{"compound": "GaSe:Zn ([Zn] = 10^16.55 cm⁻³, growth temperature 550 °C, anion share 1)", "method": "VASP (PBEsol with hybrid band edges)", "log₁₀ of the hole density in cm⁻³": 15.53, "supersaturation of the dopant [eV]": 0.0565}
{"compound": "GaP grown in a hydrogen ambient (10^−2 bar, 700 °C, anion share 0.2) with Zn at a doping level of 10^17.7 cm⁻³ and given a post-growth anneal at 500 °C", "method": "VASP (PBEsol with hybrid band edges)", "log₁₀ of the hole density in cm⁻³": 17.62, "log₁₀ of the charge carried by compensating defects in e per cm³": 14.47, "supersaturation of the dopant [eV]": -0.246}